compound & space group & case & method & remark & result \\
\hline
TaC & #225 & free-standing [111] nanowire (d = 0.43 nm), 10 atoms per repeat, as Ta5C5, 300 K, current along the wire & PBEsol + non-self-consistent spin-orbit coupling on rescaled r²SCAN geometries & not checked against measurements; partly reconstructed from the ideal cut; very sensitive to the Fermi level; run without spin, though it may be magnetic & Sharvin conductance 1.09 G₀; ballistic electrical conductance divided by cross-section area 0.591 ×10¹⁵ S/m²; ballistic conductance per unit area relative to bulk 0.517; CRTA conductivity divided by the bulk value at identical τ 0.340 \\
TiN & #225 & free-standing [111] nanowire (d = 1.26 nm), 96 atoms per repeat, as Ti48N48, 300 K, current along the wire & PBEsol on rescaled r²SCAN geometries & not checked against measurements & ballistic electrical conductance for a chemical potential shift of -0.2 eV 4.76 G₀; ballistic electrical conductance for a chemical potential shift of -0.1 eV 4.82 G₀; ballistic electrical conductance for a chemical potential shift of +0.1 eV 5.21 G₀; ballistic electrical conductance for a chemical potential shift of +0.2 eV 6.37 G₀ \\
Cu$_2$Al$_3$ & #164 & free-standing [10$\bar{1}$0] nanowire (d = 0.48 nm), 9 atoms per repeat, as Al5Cu4, 300 K, current along the wire & PBEsol on rescaled r²SCAN geometries & not checked against measurements; partly reconstructed from the ideal cut & ballistic electrical conductance for a chemical potential shift of -0.2 eV 3.05 G₀; ballistic electrical conductance for a chemical potential shift of -0.1 eV 2.07 G₀; ballistic electrical conductance for a chemical potential shift of +0.1 eV 2.09 G₀; ballistic electrical conductance for a chemical potential shift of +0.2 eV 2.69 G₀ \\
TaSi$_2$ & #180 & free-standing [10$\bar{1}$0] nanowire (d = 0.58 nm), 15 atoms per repeat, as Ta5Si10, 300 K, current along the wire & PBEsol on rescaled r²SCAN geometries & not checked against measurements; partly reconstructed from the ideal cut & ballistic electrical conductance for a chemical potential shift of -0.2 eV 0.993 G₀; ballistic electrical conductance for a chemical potential shift of -0.1 eV 1.06 G₀; ballistic electrical conductance for a chemical potential shift of +0.1 eV 1.99 G₀; ballistic electrical conductance for a chemical potential shift of +0.2 eV 2.00 G₀ \\
TiSi$_2$ & #63 & free-standing [001] nanowire (d = 0.78 nm), 12 atoms per repeat, as Ti4Si8, 300 K, current along the wire & RPBE on rescaled r²SCAN geometries & not checked against measurements & Sharvin conductance 3.09 G₀; ballistic electrical conductance divided by cross-section area 0.491 ×10¹⁵ S/m²; ballistic conductance per unit area relative to bulk 1.34; CRTA conductivity divided by the bulk value at identical τ 0.869; G↑/(G↑ + G↓) in the ballistic limit (↑ = majority spin) 70 % \\
Pd$_2$Al$_3$ & #164 & free-standing [10$\bar{1}$0] nanowire (d = 0.44 nm), 7 atoms per repeat, as Al4Pd3, 300 K, current along the wire & PBEsol on rescaled r²SCAN geometries & not checked against measurements; partly reconstructed from the ideal cut; run without spin, though it may be magnetic & ballistic electrical conductance for a chemical potential shift of -0.2 eV 1.00 G₀; ballistic electrical conductance for a chemical potential shift of -0.1 eV 1.04 G₀; ballistic electrical conductance for a chemical potential shift of +0.1 eV 1.96 G₀; ballistic electrical conductance for a chemical potential shift of +0.2 eV 1.43 G₀ \\
PtAl2 & Fm-3m & free-standing 0.47 nm diameter [100] nanowire, 6 atoms per repeat, as Al4Pt2, 300 K, current along the wire & PBEsol on rescaled r²SCAN geometries & not checked against measurements & ballistic electrical conductance for a chemical potential shift of -0.2 eV 1.02 G₀; ballistic electrical conductance for a chemical potential shift of -0.1 eV 1.46 G₀; ballistic electrical conductance for a chemical potential shift of +0.1 eV 1.77 G₀; ballistic electrical conductance for a chemical potential shift of +0.2 eV 1.07 G₀ \\
TiSi & Pnma & free-standing 1.02 nm diameter [010] nanowire, 20 atoms per repeat, as Ti10Si10, 300 K, current along the wire & PBEsol on rescaled r²SCAN geometries & not checked against measurements & Sharvin conductance 3.85 G₀; ballistic electrical conductance divided by cross-section area 0.371 ×10¹⁵ S/m²; ballistic conductance per unit area relative to bulk 1.41; CRTA conductivity divided by the bulk value at identical τ 0.799; G↑/(G↑ + G↓) in the ballistic limit (↑ = majority spin) 38 % \\